DFT results

[r2SCAN+U] LaVO₃ (#62): maximum altermagnetic spin splitting = 0.05 eV, average altermagnetic spin splitting = 0.010 eV, energy of the lowest non-altermagnetic order relative to the lowest altermagnetic order = 9.7 meV per magnetic atom
[r2SCAN+U] Ti₂GeTc₃O₁₂ (#109): maximum altermagnetic spin splitting = 0.50 eV, average altermagnetic spin splitting = 0.127 eV, energy of the lowest non-altermagnetic order relative to the lowest altermagnetic order = 19.3 meV per magnetic atom
[r2SCAN+U] Mo₂O₅ (#59): maximum altermagnetic spin splitting = 0.02 eV, average altermagnetic spin splitting = 0.003 eV, energy of the lowest non-altermagnetic order relative to the lowest altermagnetic order = 0.2 meV per magnetic atom
[r2SCAN+U] Co3MnF12 (C2/c): maximum altermagnetic spin splitting = 0.45 eV, average altermagnetic spin splitting = 0.166 eV, energy of the lowest non-altermagnetic order relative to the lowest altermagnetic order = 9.4 meV per magnetic atom
[r2SCAN] Y₄MnFe₃O₁₂ (#14): maximum altermagnetic spin splitting = 0.47 eV, average altermagnetic spin splitting = 0.183 eV, energy of the lowest non-altermagnetic order relative to the lowest altermagnetic order = 12.4 meV per magnetic atom
[r2SCAN+U] Cu₂V₂O₇ (#43): maximum altermagnetic spin splitting = 0.09 eV, average altermagnetic spin splitting = 0.015 eV, energy of the lowest non-altermagnetic order relative to the lowest altermagnetic order = 0.5 meV per magnetic atom
[r2SCAN+U] CuBeO₂ (#115): maximum altermagnetic spin splitting = 0.90 eV, average altermagnetic spin splitting = 0.395 eV, energy of the lowest non-altermagnetic order relative to the lowest altermagnetic order = 0.4 meV per magnetic atom
[r2SCAN+U] CuFeO₂ (#122): maximum altermagnetic spin splitting = 0.16 eV, average altermagnetic spin splitting = 0.025 eV, energy of the lowest non-altermagnetic order relative to the lowest altermagnetic order = 37.1 meV per magnetic atom